Computed values

crystal	symmetry	system	functional	result	experimental value
trigonal Cl6InNa3	-	-	DFT (PBE)	G-modulus 7.5 GPa; elastic modulus (E) 20 GPa	-
ZrNCl	P3m1	-	r2SCAN+D4	net spin moment 0.00 μB per atom	-
NaTe	Pbam, no. 55	-	r2SCAN+rVV10	cell volume per atom 28.2 Å³/atom	-
NSr	Immm, no. 71	-	DFT (r2SCAN)	ΔHf -0.52 eV atom⁻¹	-
Ba3Fe2O6	P-1	-	r2SCAN+U	ΔHf -2.37 eV atom⁻¹	-
BiKZn	P63/mmc, no. 194	-	DFT (PBE)	cell volume per atom 35.1 Å³/atom	-
Ag2O6PV	C2/m, no. 12	-	DFT (r2SCAN)	ΔHf -1.82 eV atom⁻¹	-
Na3NiO4	P2/c	-	r2SCAN+U	ρ 3.60 g/cc; formation energy with respect to competing phases 99 meV/atom	-
B4Co3Re3W2	Pm, no. 6	-	DFT (r2SCAN)	net spin moment 0.00 μB per atom	-
Cs2O4Rb2Ru	C2/m, no. 12	-	DFT (r2SCAN)	net spin moment 0.22 μB per atom	-
OPb	P213, no. 198	-	DFT (r2SCAN)	B0 32 GPa	OPb (massicot, Pbcm): bulk modulus 22.7 GPa (single crystal, isothermal, single-crystal XRD compression)
Sc2Ti2Ru7As6	Fmmm	-	DFT (r2SCAN)	ΔHf -0.72 eV atom⁻¹	-
Cr2F12K4Sc	Fdd2, no. 43	-	r2SCANh	site magnetic moment (max.) 3.10 μ_B; μ0M 0.00 T; lowest energy among non-FM spin configurations, referenced to FM -7 meV per magnetic atom	-
Co2Na2Ni5O14	C2, no. 5	-	r2SCAN+rVV10	B0 89 GPa	-
Be3F12Sc2	P213, no. 198	-	DD-r2SCANH	calculated band-gap energy 14.52 eV	-
Cl5NiRb3	C2/m, no. 12	-	r2SCAN+U	net spin moment 0.00 μB per atom	-
ZrSe2	P-3m1	-	DFT (PBE)	ρ 4.81 g/cc; crystal binding energy relative to isolated atoms 5.17 eV atom⁻¹	density 5.47 g/cm³, cohesive energy 5.09 eV per atom (heats of formation)
Cl4Na2Zn	Pnma, no. 62	-	DFT (r2SCAN)	ΔHf -1.81 eV atom⁻¹	-
Cl3CrFLi2	C2/m, no. 12	-	r2SCAN+U	ΔHf -2.00 eV atom⁻¹	-
Mg2SeTe	P-6m2, no. 187	-	DFT (r2SCAN)	ρ 4.52 g/cc; formation energy with respect to competing phases 83 meV/atom; crystal binding energy relative to isolated atoms 3.24 eV atom⁻¹	-
Cs3AcI6	R-3c	-	DFT (PBE)	cell volume per atom 60.5 Å³/atom	-
CsKTe	Pnma, no. 62	-	DFT (r2SCAN)	net spin moment 0.00 μB per atom	-
CoPTi	Pnma, no. 62	-	DFT (PBE)	G-modulus 131.5 GPa; elastic modulus (E) 327 GPa	-
AgMnInTe3	Cm	-	hybrid DFT (HSE06)	calculated smallest valence-to-conduction band separation at the same k-point 1.31 eV	-
Fe3Li2Ni9P7	P-6, no. 174	-	DFT (r2SCAN)	cell volume per atom 11.7 Å³/atom	-
CaSn2Se3	P-3m1	-	r2SCAN+rVV10	ρ 5.29 g/cc; crystal binding energy relative to isolated atoms 3.90 eV atom⁻¹	-
KLi4Br5	P21	compare: mixture	LDA against the same mixture	ΔE_LDA vs. competing-phase mixture 50 meV/atom	-
GaH2Rb	Pnma, no. 62	-	DFT (r2SCAN)	ΔHf -0.31 eV atom⁻¹	-
F7Fe2Fr	P4/mmm, no. 123	-	r2SCAN+U	net spin moment 0.00 μB per atom	-
NdAu4Sb12	Im-3	-	DFT (r2SCAN)	cell volume per atom 27.9 Å³/atom	-
SbSe2Tl	P21/m, no. 11	-	HSE06+D3	calculated band-gap energy 0.82 eV	SbSe2Tl (monoclinic, P21): band gap 0.82 eV (single crystal)
CaZn2F6	Aea2	-	DFT (r2SCAN)	ρ 4.34 g/cc; crystal binding energy relative to isolated atoms 4.27 eV atom⁻¹	-